Simulation summary

Ga16WTe8Se31 (Cm)
functional: HSEsol
net magnetic moment μ: 0.00 μ_B/atom

NaCaLuF6 (Imm2)
functional: HSEsol
net magnetic moment μ: 0.00 μ_B/atom

LiWRu2 (Fm-3m)
functional: r²SCAN
net magnetic moment μ: 0.00 μ_B/atom

GeS (R3m)
functional: r2SCAN+rVV10
net magnetic moment μ: 0.00 μ_B/atom

SrRh4Ge6 (I-42m)
functional: r²SCAN
net magnetic moment μ: 0.00 μ_B/atom

Zr4BN2 (C2/m)
functional: r²SCAN
net magnetic moment μ: 0.00 μ_B/atom

KAg2AsO4 (I-42m)
functional: r²SCAN
net magnetic moment μ: 0.00 μ_B/atom

ordered ScTe0.8Se0.2 (C2/m)
functional: r²SCAN
net magnetic moment μ: 0.00 μ_B/atom

Li4Cu3Mn3Sb2O16 (Cm)
functional: r²SCAN
remark: the magnetic order is undecided
net magnetic moment μ: 0.00 μ_B/atom

Cr2GaC MAX phase
functional: LDA
net magnetic moment μ: 0.00 μ_B/atom

Pd3Ag (I4/mmm)
functional: r²SCAN
remark: the magnetic order is undecided
net magnetic moment μ: 0.18 μ_B/atom

In12Sb(PF6)11F6 (P-3m1)
functional: r²SCAN
net magnetic moment μ: 0.00 μ_B/atom

CaYAlO4 (R3m)
functional: r²SCAN
net magnetic moment μ: 0.00 μ_B/atom

Li4Fe3GaO8 (P-4m2)
functional: r2SCAN+U+rVV10
net magnetic moment μ: 0.00 μ_B/atom

Be2GeSiN4 (I-4)
functional: HSE
net magnetic moment μ: 0.00 μ_B/atom

Mn5Si3-type Ti5Si3
functional: GGA-PBEsol
net magnetic moment μ: 0.00 μ_B/atom

Bi7Ga16PS32 (I4)
functional: r2SCANh
net magnetic moment μ: 0.00 μ_B/atom

double perovskite Ba2MgWO6
functional: r²SCAN
net magnetic moment μ: 0.00 μ_B/atom

TiV2 (I4/mmm)
functional: r²SCAN
net magnetic moment μ: 0.00 μ_B/atom

K2Nb3Br9 (C2/m)
functional: r2SCAN+rVV10
net magnetic moment μ: 0.00 μ_B/atom

Y7Cu16IrO32 (C2)
functional: r2SCAN+U
net magnetic moment μ: 0.11 μ_B/atom

RbLuW2O8 (P-3m1)
functional: r²SCAN
net magnetic moment μ: 0.00 μ_B/atom

Hg15Cd16RhO16Se16 (P1)
functional: r²SCAN
net magnetic moment μ: 0.00 μ_B/atom

Mg2C3 (Pnnm)
functional: r²SCAN
net magnetic moment μ: 0.00 μ_B/atom